First-principles data

Crystal & Symmetry & Case & Functional & Result & experiment \\
\hline
rock-salt BaSe & - & - & r2SCAN+rVV10 & E$_{form}$ -2.4 eV/atom & formation enthalpy = -89 kcal/mol (298.15 K) \\
tetragonal KNi$_2$Si$_2$ & I4/mmm & (001) facet, alternative termination, non-spin-polarized & PBE & γ$_{surf}$ 0.5 J/m^2 & - \\
tetragonal BeCMg & P4/nmm & - & r2SCAN & total magnetic moment per atom 0.0 Bohr magnetons per atom & - \\
CF$_3$NH$_2$···NH$_2$(OCH$_3$) complex & - & - & B3LYP-D3(BJ) & Δr(X–H) of the donor 0.917 pm & - \\
tetragonal F$_4$MgTl$_2$ & I4/mmm & - & r2SCAN+rVV10 & atomic volume 16 Å^3/atom & - \\
orthorhombic H$_2$Nb$_2$SnTi & Ama2 & - & r2SCAN+rVV10 & total magnetic moment per atom 0.0 Bohr magnetons per atom & - \\
monoclinic Ac$_2$HRu$_2$Sn$_4$ & Pm & NSP calculation & r2SCAN & E$_{form}$ -0.4 eV/atom & - \\
32 µm, 2×10¹⁵ cm⁻³ doped 3C-GaN drift region & - & - & VASP (mBJ) & e⁻ drift velocity at breakdown 1.05 10⁷ cm/s; hole impact ionization threshold energy 4.04 eV & - \\
tetragonal Al$_2$Se$_4$Zn & I-4 & - & r2SCAN & total magnetic moment per atom 0.0 Bohr magnetons per atom & - \\
tetragonal ClLuO & P4/nmm & - & HSE06 & calculated minimum vertical gap between the valence and conduction bands 6.27 eV & - \\
trigonal GeScTe & P-3m1 & - & the learned potential PET-MAD, at its own relaxed structure and not DFT's & volume V after geometry optimisation with a machine-learned force field 27.10 Å^3/atom; E$_f$ (MLIP energies, MLIP-relaxed geometries) -0.817 eV/atom; ΔE$_{MLIP}$ vs. competing phases (all phases MLIP-relaxed) 197 meV atom⁻¹ & - \\
SmPtAgSn2 & P4/nmm & (112) surface & RPBE & carbon adsorption energy calculated with the RPBE functional 3.46 eV; RPBE adsorption energy of CH$_3$ 0.78 eV; ΔE_C* − ΔE_CH$_3$* from RPBE 2.68 eV & - \\